Q: What does r2SCAN ΔSCF on r2SCAN+rVV10 geometries give for a C atom (bonded to 2 O) of intact adsorbed CO2 on amorphous Al2O3 with 7.2 F per nm² (coverage 0.90 per nm²) (remark: not checked against measurements; one small patch, and a learned potential made the glass; the surface is metastable, as it has a lower form; less sure, as electrons probably drifted into a level that the hole pulls down)?
A: The ΔBE(C 1s) vs. gas-phase CO2 (reference C bonded to 2 O) is 0.83 eV and the final-state term of ΔBE(C 1s) vs. gas-phase CO2 (reference C bonded to 2 O) is -1.36 eV.

Q: What does ωB97X-V give for the transition state for gas-phase ligand exchange between WHCl4 and SiH4 to give WH2Cl3 and SiH3Cl (via the spin-doublet route)?
A: The incipient Si–Cl bond distance is 2.40 angstrom and the MBO(Si···Cl) for the bond being formed is 0.58.

Task: estimate the HSE06//r2SCAN+rVV10 result for the reaction 1/2 F2(g) → F(surface) on clean AlN(10-10) surface after uptake of 6.5 F atoms/nm² (simulation cell with a 0.93 nm² cross-section parallel to the surface) (remark: not checked against measurements; a rebuilt layer, which a real surface needn't reach).
Answer: mean differential reaction energy over the coverage step from 4.3 per nm² to this coverage -5.32 eV

Task: estimate the G0W0@ωB97X-D3(BJ)//ωB97X-D3(BJ) result for gaseous Ni(MeCp)H (name: hydrido(methylcyclopentadienyl)nickel) (remark: not checked against measurements).
Answer: electron binding energy of occupied level 25, numbered downward from the highest with degenerate levels taken together 18.0 eV, electron binding energy of occupied level 26, numbered downward from the highest with degenerate levels taken together 18.4 eV, electron binding energy of occupied level 27, numbered downward from the highest with degenerate levels taken together 21.7 eV, electron binding energy of occupied level 28, numbered downward from the highest with degenerate levels taken together 22.7 eV, electron binding energy of occupied level 29, numbered downward from the highest with degenerate levels taken together 24.1 eV and electron binding energy of occupied level 30, numbered downward from the highest with degenerate levels taken together 27.4 eV

Task: estimate the DD-PBE0 on HSE06 geometries result for the P(Si)-V(C) associate in zinc blende silicon carbide (3C polytype, charge 0, spin 1/2, about Cs symmetry, nucleus: P with 3 C at 1.86 Å, part of the defect, 3.19 Å from the atom with the most spin).
Answer: atomic spin population (Voronoi partitioning) 0.013 electrons

Q: What does r2SCAN+rVV10 give for an unsupported (11-20) film of hexagonal (P-3m1) La2O3, 8 cation layers thick (indices for (a, b, c) = (3.9, 3.9, 6.1) Å, 2 HF(ads) per 41 Å² on each side) (remark: not checked against measurements)?
A: The mean metal–ligand bond length of surface OH species attached to 3 metal centres is 2.64 angstrom and the ⟨q_Bader⟩ of μ_3-OH at the surface is -0.76 e.

Task: estimate the r2SCAN on HSE06 geometries result for Y(Ge) in rutile germanium dioxide (charge +1, spin 1, about C2v symmetry, nucleus: O with 2 Ge at 1.94 to 1.98 Å and 1 Y at 2.32 Å, with the most spin, mean of 2 alike).
Answer: ¹⁷O quadrupole coupling constant -7.70 MHz and atomic spin population (Voronoi partitioning) 0.618 electrons

Q: What does DFT (r2SCAN) give for a Zn atom (bonded to 4 O; 3.96 Å from the defect) at interstitial H (charge +1; as a hydroxyl; nearest metals Zn at 2.5 Å, Zn at 2.5 Å, In at 2.6 Å, Zn at 2.9 Å and Zn at 2.9 Å) in non-crystalline In-Zn oxide of metal composition In:Zn = 1:1 (remark: not checked against measurements; a learned potential made the glass; without the cell's charged background, about 0.2 eV higher per unit of positive charge; with the core hole its sign may differ)?
A: The initial-state ΔBE(Zn 1s) vs. the Zn mean in the defect-free film is 0.07 eV and the initial-state chemical shift of the Zn 1s XPS binding energy from the same atom's defect-free value is -0.05 eV.

Q: What does ωB97M-V/SMD//B3LYP-D4 give for Zr–O bond cleavage in Zr(OH)3-OZr(OH)3 (ZrO2 cluster model) by HF2⁻ and NH4⁺ in aqueous solution (reactants plus 3 explicit H2O, preformed etchant complex conc. 1 M, incoming group attaches to the metal first) (remark: this method missed its lab check; includes the metal's uptake of water; the metal may hold too few waters; forms with a further bridge, which can be much lower, were left out)?
A: The ΔE_elec of the reactant complex vs. separated reactants is -155.0 kJ mol⁻¹, the electronic energy of the Zr–F bond-forming first transition state with respect to the separated reactants is -145.5 kJ mol⁻¹, the electronic energy of the second transition state relative to the separated reactants (Zr-F forms and Zr-O breaks) is -178.0 kJ/mol, the IM2 electronic energy vs. isolated reactants (non-water ligand added to metal, target bond unbroken) is -239.4 kJ mol⁻¹ and the relative electronic energy of TS3 (transfer of 2 H, separated reactants = 0) is -199.4 kJ mol⁻¹.

Task: estimate the HSE06 ΔSCF on r2SCAN geometries result for the Al(Zr)-C(O) associate in monoclinic zirconia (charge +1, on the O site with 3 Zr at 2.05 to 2.16 Å, atom: Al with 4 O at 1.83 to 1.94 Å and 1 C at 1.92 Å, part of the defect) (remark: such values missed their lab check, which had only other elements).
Answer: Al 2p binding energy minus that of aluminum substituting for zirconium in charge state -1 -1.00 eV

Q: What does ωB97M-V/SMD//B3LYP-D4 give for the aqueous cleavage of the Si-Si bond of SiF-Si at a corner of a ten-atom cage cut from silicon and capped with H, as on a (111) face (a cluster model of silicon) by F⁻ with NH4⁺ (microsolvated by 3 additional H2O, c(preassociated etchant) = 1 mol/L, associative path) (remark: this method missed its lab check)?
A: The E_elec(PC) rel. to isolated reactants is -134.0 kJ mol⁻¹.

Task: estimate the HSE06 on r2SCAN+rVV10 geometries result for non-polar orthorhombic Hf0.5Zr0.5O2 (space group Pbcn) co-doped with 12.5 cat.% Sc and 6.25 cat.% Mo (zero pressure, one Hf13Zr13Sc4Mo2O64 SQS) (remark: not checked against measurements).
Answer: offset of the highest occupied level from that of the polar Pca2_1 phase, aligned at the anions -0.31 eV and conduction-band offset relative to the polar Pca21 phase (anion-aligned) 0.18 eV